DFT results

Q: What does PET-OMAD-S (machine-learned potential) give for ordered K₀.₅Na₀.₅InIBr (space group P2/m, No. 10)?
A: The bulk modulus is 17 GPa.

Q: What does DFT (PBEsol) give for wurtzite CdS (space group P6₃mc, No. 186) (-1% uniaxial strain along [0001]) (remark: doubtful)?
A: The static permittivity is 9.6.
In the lab, unstrained CdS (P63mc) shows a static permittivity of 9.53 (single crystal, SAW substrate).

Task: estimate the rVV10 result for NbHgI₄ (space group C2/m, No. 12).
Answer: volume 37.2 Å³ per atom

Q: What does DFT (PBEsol) give for tau-MnAl (space group P4/mmm) (remark: without LO-TO splitting)?
A: The top optical phonon is 343 cm⁻¹.

Q: What does DFT (r2SCAN) give for YPdAuAg (space group I-4m2, No. 119)?
A: The density of states within about 0.2 eV of the Fermi level is 0.488 states/eV per atom, the mean Fermi velocity is 4.891 10⁵ m/s, the Drude plasma energy (mean over directions) is 4.614 eV, the Drude plasma energy (in the basal plane) is 4.815 eV, the Drude plasma energy (along c) is 4.182 eV and the resistivity times mean free path, ρλ (mean over directions) is 14.30 10⁻¹⁶ Ω m².

Task: estimate the DFT (r2SCAN) result for Ca₃SeC₃ (space group Cmmm, No. 65).
Answer: volume 21.0 Å³ per atom

Q: What does DFT (PBEsol) give for YScV2O8 (space group I-4m2)?
A: The bulk modulus is 146 GPa.

Q: What does DFT (r2SCAN) give for CaSn₂S₃ (space group P-3m1, No. 164)?
A: The hole mass (harmonic mean over directions) is 0.206 m_e.

Task: estimate the PBEsol+U result for ordered CdS₀.₈Se₀.₂ (space group R3m, No. 160).
Answer: calculated smallest direct gap 0.649 eV

Task: estimate the optPBE-vdW result for HfZrSe3Te (space group P3m1) (+2% biaxial strain in the (0001) plane, other dimensions held).
Answer: density of states within about 0.2 eV of the Fermi level 0.150 states/eV per atom, energy relative to the unstrained cell 7.163 meV/atom and mean in-plane stress, positive in tension 2.079 GPa

Q: What does DFT (PBEsol) give for Sc3InO (space group Pm-3m)?
A: The Drude plasma energy (mean over directions) is 3.496 eV, the resistivity times mean free path, ρλ (mean over directions) is 14.51 10⁻¹⁶ Ω m², the Poisson's ratio (Hill average) is 0.233, the longitudinal speed of sound in a polycrystal is 6.228 km/s, the transverse speed of sound in a polycrystal is 3.676 km/s and the elastic Debye temperature is 472.0 K.

Task: estimate the M08-HX result for CsC2N2Br (space group R-3m).
Answer: calculated smallest direct gap 8.997 eV

Q: What does DFT (PBEsol) give for Ag₃PdNi (space group P2/m, No. 10) (at 8 GPa) (remark: without LO-TO splitting)?
A: The top optical phonon is 265 cm⁻¹.

Q: What does MS1 give for BeTe (space group P42/mnm)?
A: The energy relative to the zinc blende structure is 68.86 meV/atom.

Q: What does DFT (PBEsol) give for RuPd2PtGe2 (space group P-4m2)?
A: The density of states within about 0.4 eV of the Fermi level is 0.757 states/eV per atom and the highest zone-centre vibration of the computed cell is 294.6 cm⁻¹.

Task: estimate the optB86b-vdW result for A15 Ta₃Pt.
Answer: calculated band gap 0.00 eV
As measured, it has a band gap of 0 eV (A15, a metal, no gap).

Task: estimate the MS-B86bl result for Ca₂BN₂Cl (space group R-3m, No. 166).
Answer: mean electron mass 0.46 electron masses

Task: estimate the DFT (PBEsol) result for AlBN₂ (space group P-4m2, No. 115) (remark: without LO-TO splitting).
Answer: top optical phonon 940 cm⁻¹

Task: estimate the DD-PBE0 result for BiSF (space group P63mc).
Answer: calculated band gap 2.52 eV

Task: estimate the DFT (r2SCAN) result for NaGe₂H₃O₅ (space group P1, No. 1).
Answer: density 2.810 g/cm³, mean distance to the nearest neighbour 1.394 Å, lattice constant a 3.065 Å, lattice constant b 6.136 Å, lattice constant c 7.904 Å and mean distance from the Na site to its 4 nearest neighbours 2.270 Å

Task: estimate the DFT (PBEsol) result for Al₃BP₃As (space group Pmm2, No. 25) (+1% biaxial strain in the (001) plane).
Answer: lowest optical phonon at the zone centre (negative if imaginary) 89.04 cm⁻¹, mean lattice thermal conductivity at 300 K 28.24 W/(m K) and mean lattice thermal conductivity at 300 K with a single isotope of each element 28.33 W/(m K)

Task: estimate the DFT (r2SCAN) result for SiS₂ (space group P3₂21, No. 154) (at 1.5 GPa).
Answer: change in volume -3.629 %

Q: What does DFT (r2SCAN) give for Ca₂PtNiN (space group P4/mmm, No. 123)?
A: The lattice constant a is 4.964 Å, the lattice constant c is 3.508 Å, the density is 6.684 g/cm³, the mean distance to the nearest neighbour is 2.302 Å and the mean distance from Ni to its 2 nearest neighbours is 1.754 Å.

Q: What does BEEF-vdW give for CaAg2As2 (space group P-3m1)?
A: The energy of formation is -0.29 eV per atom.

Q: What does DFT (r2SCAN) give for Mg5Ag (space group R32)?
A: The resistivity times mean free path, ρλ (along c) is 13.16 10⁻¹⁶ Ω m².

Q: What does DFT (r2SCAN) give for LaNi₄Sn (space group Cmmm, No. 65)?
A: The energy of formation is -0.33 eV per atom.

Q: What does GFN1-xTB (tight binding) give for InB₃N₃P (space group R3m, No. 160) (remark: doubtful: the cell is unstable against strain in DFT)?
A: The elastic constant C11 is 135.3 GPa, the elastic constant C12 is 286.0 GPa, the elastic constant C13 is 137.8 GPa, the elastic constant C33 is 160.5 GPa and the elastic constant C44 is 53.95 GPa.

Task: estimate the DFT (PBEsol) result for CuGeSbTe (space group R3m, No. 160) (+1.2% shear strain between [0001] and [11-20]).
Answer: density of states within about 0.2 eV of the Fermi level 0.205 states/eV per atom, mean Fermi velocity 5.230 10⁵ m/s, energy relative to the unstrained cell 0.260 meV/atom and shear stress 0.260 GPa

Q: What does DFT (r2SCAN) give for HfMo₂N (space group Cmmm, No. 65) (on the lattice of HfTi2N)?
A: The density of states within about 0.2 eV of the Fermi level is 0.766 states/eV per atom, the mean Fermi velocity is 3.396 10⁵ m/s, the Drude plasma energy (mean over directions) is 4.936 eV and the resistivity times mean free path, ρλ (mean over directions) is 8.992 10⁻¹⁶ Ω m².

Task: estimate the RPA@r2SCAN result for Sc₂InBN₄ (space group Pm, No. 6).
Answer: energy of formation -0.85 eV per atom

Q: What does PBEsol+D3(BJ)-ATM give for MgHfIrTl (space group F-43m, No. 216)?
A: The mean electron mass is 1.06 electron masses.

Task: estimate the AM05 result for AgCuAl₂ (space group R3m, No. 160).
Answer: density of states within about 0.2 eV of the Fermi level 0.362 states/eV per atom, Drude plasma energy (mean over directions) 7.222 eV, Drude plasma energy (in the basal plane) 7.335 eV, Drude plasma energy (along c) 6.992 eV, resistivity times mean free path, ρλ (mean over directions) 9.615 10⁻¹⁶ Ω m² and resistivity times mean free path, ρλ (in the basal plane) 8.953 10⁻¹⁶ Ω m²